First-principles data

Task: estimate the PET-MAD-S 1.6 (machine-learned potential) result for a (100)-oriented Pt₂GaSb surface (Pmn2₁) (5.7 Å thick).
Answer: γ_surf 1.1 J/m^2

Task: estimate the DFT-PBE result for Ga4Al3BN4As4 (P3m1).
Answer: theoretical bandgap 0.0 eV

Task: estimate the DFT (LDA) result for ordered HgSe₀.₅Te₀.₅ (P3m1).
Answer: heat of formation -0.1 eV atom⁻¹

Q: What does DFT-PBEsol give for a (001)-oriented europium telluride surface (Fm-3m) (15.9 Å thick)?
A: The mean nearest-neighbour distance is 3.155 Å, the slab thickness d between the centres of the outermost atoms is 12.95 Å and the shortest nearest-neighbor distance is 3.108 Å.

Task: estimate the DFT-PBE result for the (010) surface of B3AlP2As2 (Cm) (8.5 Å film) (remark: doubtful: it includes the strain energy of another functional's geometry).
Answer: γ_surf 0.8 J/m^2

Q: What does DFT-r2SCAN give for a 2D sheet of PbBrI (R3m) (layer count 3) (remark: doubtful)?
A: The ionisation energy is 7.1 eV.

Task: estimate the DFT-PBEsol result for ordered AlAs₀.₇₅P₀.₂₅ (P-43m).
Answer: a-axis length 5.625 Å, crystal density 3.393 g/cm³, mean nearest-neighbour distance 2.414 Å and average nearest-neighbor distance around As (CN = 4) 2.451 Å

Q: What does DFT-r2SCAN give for N substituting for O (next to 1 Al, 1 Cd and 2 In) in CdInAlO4 (Imma) (1 in 16)?
A: The net spin magnetization integrated over the cell is 0.999 μ_B.

Task: estimate the DFT-PBEsol result for a sheet of Ga2SeS.
Answer: conduction band minimum below the vacuum level 3.8 eV

Q: What does SevenNet-l3i5 (machine-learned potential) give for Si₂CO₆ (C2)?
A: The bulk modulus K is 72 GPa.

Task: estimate the PBE0@PBE result for a (100)-oriented YTeF surface (P4/nmm) (6.1 Å thick).
Answer: theoretical E_g^dir 2.882 eV

Q: What does GLLB-SC give for ordered Hf₀.₅Zr₀.₅O₂ (P2₁/m)?
A: The theoretical E_g^dir is 7.466 eV.

Q: What does HSE06@PBE give for a 2D sheet of ordered WTe₀.₂₅Se₁.₇₅?
A: The theoretical bandgap is 2.0 eV.

Task: estimate the DFT-PBE result for the (100) surface of YFe2B2 (I4/mmm) (3.6 Å film).
Answer: theoretical bandgap 0.0 eV

Task: estimate the DFT-PBE result for the Ir_Ti⁰ defect in TiRuIrAl (Cmm2) ((110) biaxial strain ε = +3.6%, 32-atom cell, relative to the pure elements) (remark: doubtful: it includes the strain energy of another functional's geometry).
Answer: formation enthalpy 2.2 eV

Q: What does SevenNet-0 (machine-learned potential) give for the P_O defect (site 2 of 6) in TaNbO₅ (P2/m) (1 out of 20)?
A: The ΔE_sub is 4.5 eV.

Task: estimate the r²SCAN+D3(BJ) result for As substituting for Se (site 2 of 3) in BiSb3Se3Te3 (Cm) (1 in 9) (remark: doubtful: it includes the strain energy of another functional's geometry).
Answer: ΔE_sub 1.0 eV

Task: estimate the DFT (LDA) result for Cd₄Zn₂Te₅S (P1).
Answer: formation energy referenced to the C2 phases of Cd₂ZnTe₃ and Cd₂ZnS₃ 13.03 meV per atom

Task: estimate the DFT-PBEsol result for ordered ZnTe₀.₇₅Se₀.₂₅ (P-43m).
Answer: directional harmonic mean hole mass ⟨1/m_h*⟩⁻¹ 0.181 m₀, Voigt–Reuss–Hill shear modulus 24.63 GPa, aggregate Young's modulus Y (VRH) 64.01 GPa, elastic stiffness constant C11 74.22 GPa, elastic stiffness constant C12 42.75 GPa and elastic stiffness constant C44 33.25 GPa

Task: estimate the DFT-PBE result for the Pb_Al defect (site 1 of 2) in GaAl₅N₆ (P31m) (1 out of 15).
Answer: ΔE_sub 6.7 eV

Q: What does DFT-PBEsol give for the (110) surface of B2 CoFe (Pm-3m) (11.9 Å film)?
A: The net magnetic moment μ is 2.2 μB/atom.

Q: What does PET-OMAD-S (machine-learned potential) give for a (0001)-oriented Cu₂ZrP₂ surface (P-3m1) (6.1 Å thick)?
A: The γ_surf is 0.8 J/m^2.

Task: estimate the DFT-PBE result for the Rh_Pd⁰ defect in RhPd₂ (P-3m1) (supercell size: 27 atoms).
Answer: near-Fermi-level density of states (DOS, window half-width ≈ 0.4 eV) 1.768 states/eV per atom

Task: estimate the SevenNet-l3i5 (machine-learned potential) result for In₂SbBi (P2₁/m).
Answer: heat of formation 0.0 eV atom⁻¹